First-principles data

compound & symmetry & system & functional & remark & result \\
\hline
tetragonal HfTiIr₄Zn₂ & P4/mmm, #123 & vanadium substitutional on Ti, 1/4 substitution & r2SCAN & - & substitution energy 1.59 eV \\
(112̄0)-oriented hexagonal SrCuGe surface & P6̄m2, #187 & film thickness 6.2 Å & HSE06 & - & average DOS within approximately ±0.2 eV of the Fermi level 0.383 states/eV per atom \\
(112̄0)-oriented rhombohedral CaHgBr₂ surface & R3̄m, #166 & film thickness 6.2 Å & r2SCAN+SOC & - & ionization energy 6.00 eV \\
Ir6InAl & P4/mmm & Pd substituting for Ir (next to 4 In and 8 Ir), 1 in 24 & r2SCAN & - & unit cell dimension a 3.897 Å; cell length c 7.784 Å; mean dopant-site bond length (CN = 12) 2.804 Å; volume change per atom 0.126 % \\
Au₂AgZn & - & (110)-oriented film, film thickness ~10 Å & HSE03 & doubtful & average DOS within approximately ±0.2 eV of the Fermi level 0.197 states/eV per atom \\
orthorhombic ZnAlNO & Pca2₁, #29 & - & LDA & - & calculated energy gap 2.23 eV \\
CaPd4Bi2 & P42/mnm & (100) surface, 8.0 Å film & WC & - & WF 3.39 eV \\
Fe4Rh4Ni5 & P-1 & neutral Ni-on-Fe antisite, 26-atom cell & r2SCAN & - & average DOS within approximately ±0.4 eV of the Fermi level 0.763 states/eV per atom; near-E_F spin polarization -37.63 %; total magnetic moment per cell 36.55 μ_B; largest on-site spin moment 3.260 μ_B \\
trigonal SrPbTeO₆ & P312, #149 & neutral native Sr interstitial, 27-atom supercell, referenced to the pure elements & GAM & - & formation energy -2.43 eV \\
Ti₃TaNb & - & (110)-oriented film, thickness ≈ 10 Å, indices referred to the ordered cell, V substituted for the outermost Nb & BEEF-vdW & - & average DOS within approximately ±0.2 eV of the Fermi level 1.576 states/eV per atom; near-E_F spin polarization -0.17 %; largest on-site spin moment 1.481 μ_B \\
(0 1 0)-oriented orthorhombic IrCo surface & Pnma, #62 & film thickness 8.4 Å & r2SCAN & - & WF 5.15 eV \\
monoclinic CaY₂ZrP₄ & P2/m, #10 & neutral Zr on the Ca site, 32-atom supercell, referenced to the pure elements & r2SCAN+D3(BJ) & - & formation energy -1.04 eV \\
monoclinic TiAl₇ & C2/m, #12 & Ta substitutional on Ti, 1/9 substitution & PBEsol & - & substitution energy 0.24 eV \\
SiSn & P63mc & (11-20) surface, 8.4 Å film, hydrogen-capped & r2SCAN & - & conduction band minimum below the vacuum level 3.15 eV \\
cubic PdSe₂ & - & Be substitutional on Pd, 1/16 substitution & r2SCAN & - & substitution energy 0.27 eV \\
cubic Mn₂CoAl & F4̄3m, #216 & - & vdW-DF2 & doubtful & largest on-site spin moment 2.663 μ_B \\